{"compound": "Al₃NiRh", "space_group": "P3m1", "method": "MS0", "density of states N(E) averaged over approximately E_F ± 0.2 eV [states/eV per atom]": 0.393}
{"compound": "Ru₂FeAl", "space_group": "Fm3̄m", "method": "GGA-PBEsol", "remark": "not the ground state", "density of states N(E) averaged over approximately E_F ± 0.2 eV [states/eV per atom]": 0.720, "average v_F [10⁵ m/s]": 3.186, "spin polarisation in the vicinity of the Fermi level [%]": 57.17, "VRH shear modulus G [GPa]": 125.5, "Young's modulus (Voigt–Reuss–Hill average) [GPa]": 320.5, "C11 [GPa]": 357.3}
{"compound": "SrY₂S₃", "space_group": "P3̄m1", "system": "input structure: variant 2 in space group P3̄m1", "method": "GGA-PBEsol", "density of states N(E) averaged over approximately E_F ± 0.2 eV [states/eV per atom]": 0.330, "energy relative to the P3̄m1 (form 1) phase [meV per atom]": -3.190}
{"compound": "tantalum diphosphide", "space_group": "P6/mmm", "method": "r²SCAN", "density of states N(E) averaged over approximately E_F ± 0.2 eV [states/eV per atom]": 0.594, "average v_F [10⁵ m/s]": 7.482}
{"compound": "NaSn₂As₂", "space_group": "R3̄m", "method": "rev-vdW-DF2", "density of states N(E) averaged over approximately E_F ± 0.2 eV [states/eV per atom]": 0.335}
{"compound": "2H-vanadium disulfide", "system": "shear strain of +3.6% between the [11̄00] and [0001] directions", "method": "r2SCAN+rVV10", "density of states N(E) averaged over approximately E_F ± 0.2 eV [states/eV per atom]": 0.180, "spin polarisation in the vicinity of the Fermi level [%]": -47.88, "largest on-site spin moment [μ_B]": 0.983}
{"compound": "Cu₅Al₄", "space_group": "I4/mmm", "method": "HSE06", "density of states N(E) averaged over approximately E_F ± 0.2 eV [states/eV per atom]": 0.220}
{"compound": "ordered Al₀.₅Ga₀.₅AsN₂", "space_group": "I4̄", "system": "cell parameters taken from AlIn₂GaN₄", "method": "GGA-PBEsol", "density of states N(E) averaged over approximately E_F ± 0.2 eV [states/eV per atom]": 0.251}
{"compound": "tantalum disulfide", "space_group": "R3̄m", "system": "+3.6% strain applied along the [112̄0] axis", "method": "rev-vdW-DF2", "density of states N(E) averaged over approximately E_F ± 0.2 eV [states/eV per atom]": 0.544, "strain-induced change in total energy [meV per atom]": 11.06, "σ (uniaxial, tension positive) [GPa]": 5.035}
{"compound": "YPdMn", "space_group": "Pmma", "method": "WC", "remark": "not the ground state; doubtful", "density of states N(E) averaged over approximately E_F ± 0.2 eV [states/eV per atom]": 0.781}
{"compound": "HfAgZn₂", "space_group": "Fm3̄m", "method": "r²SCAN", "density of states N(E) averaged over approximately E_F ± 0.2 eV [states/eV per atom]": 0.431, "average v_F [10⁵ m/s]": 5.582}
{"compound": "Nb₂W₂CN₂", "space_group": "Imm2", "method": "r²SCAN", "density of states N(E) averaged over approximately E_F ± 0.2 eV [states/eV per atom]": 0.330}
{"compound": "SrTaO3", "space_group": "I4/mcm", "method": "HSE12s", "density of states N(E) averaged over approximately E_F ± 0.2 eV [states/eV per atom]": 0.203}
{"compound": "Pt₅Cu", "space_group": "P4/mmm", "method": "LDA (VWN)", "density of states N(E) averaged over approximately E_F ± 0.2 eV [states/eV per atom]": 1.497}
{"compound": "HfSn2Te6", "space_group": "C2/m", "method": "vdW-DF", "remark": "doubtful", "density of states N(E) averaged over approximately E_F ± 0.2 eV [states/eV per atom]": 0.507}
{"compound": "LaAu", "space_group": "Pm3̄m", "method": "WC", "density of states N(E) averaged over approximately E_F ± 0.2 eV [states/eV per atom]": 0.922, "average v_F [10⁵ m/s]": 5.741}
{"compound": "IrMgIn₃", "space_group": "Pm3̄m", "system": "cell parameters taken from CoMgIn₃", "method": "r²SCAN", "density of states N(E) averaged over approximately E_F ± 0.2 eV [states/eV per atom]": 0.397}
{"compound": "CoNiFeCu", "space_group": "Pmm2", "system": "(001) in-plane biaxial strain of +3%", "method": "GGA-PBEsol", "density of states N(E) averaged over approximately E_F ± 0.2 eV [states/eV per atom]": 0.833, "spin polarisation in the vicinity of the Fermi level [%]": -57.57, "largest on-site spin moment [μ_B]": 2.580, "strain-induced change in total energy [meV per atom]": 21.52, "avg. in-plane stress (+ = tension) [GPa]": 10.25}
{"compound": "titanium tritelluride", "space_group": "P4/mmm", "system": "(110) in-plane biaxial strain of -1%", "method": "vdW-DF2", "density of states N(E) averaged over approximately E_F ± 0.2 eV [states/eV per atom]": 0.736, "average v_F [10⁵ m/s]": 5.377, "spin polarisation in the vicinity of the Fermi level [%]": 59.51, "largest on-site spin moment [μ_B]": 1.971}
{"compound": "La₄As₂SSe₂", "space_group": "C2/m", "system": "+1% strain applied along the [010] axis", "method": "GGA-PBEsol", "density of states N(E) averaged over approximately E_F ± 0.2 eV [states/eV per atom]": 0.379, "strain-induced change in total energy [meV per atom]": 0.544, "σ (uniaxial, tension positive) [GPa]": 0.672}
{"compound": "Ti₂GeN", "space_group": "P6₃/mmc", "system": "shear strain of +2.25% between the [0001] and [11̄00] directions", "method": "OFR2", "density of states N(E) averaged over approximately E_F ± 0.2 eV [states/eV per atom]": 0.525, "strain-induced change in total energy [meV per atom]": 2.544, "shear component of the stress tensor [GPa]": 2.879}
{"compound": "HfPd6Sn", "space_group": "P4/mmm", "system": "on the lattice of HfRh6Sn", "method": "GGA-PBEsol", "density of states N(E) averaged over approximately E_F ± 0.2 eV [states/eV per atom]": 0.172}
{"compound": "Na₃Zn", "space_group": "Fm3̄m", "method": "AM05", "density of states N(E) averaged over approximately E_F ± 0.2 eV [states/eV per atom]": 0.423, "average v_F [10⁵ m/s]": 8.201}
{"compound": "CdY", "space_group": "Pm3̄m", "method": "GGA-PBEsol", "density of states N(E) averaged over approximately E_F ± 0.2 eV [states/eV per atom]": 1.139, "average v_F [10⁵ m/s]": 3.072}